First-principles data

OsAl in Pm-3m, cubic, Br_i diffusion, Br surrounded by 3 Al and 2 Os at the rate-determining saddle point for three-dimensional diffusion by DFT (r2SCAN) => shortest Br-Al interatomic distance 2.14 angstrom, shortest Br-Os interatomic distance 2.27 angstrom, distance from Br to the nearest ideal Al lattice site 1.48 angstrom, site-to-site distance d for the Br jump 1.30 angstrom